vacuum-separated ZrO2 (100) slab containing 8 cation planes and constructed from the tetragonal structure (space group P42/nmc), orientation given for a 3.6 × 3.6 × 5.2 Å bulk cell, each surface carrying 5 adsorbed H2O per 37 Å² / one-shot HSE06 on r²SCAN+rVV10 orbitals and geometries (remark: not checked against measurements; it may have no barrier to the lower form; only metastable) / total energy referenced to the bulk monoclinic (P21/c) crystal and isolated H2O molecules at T = 0 K: -67.1 meV per cation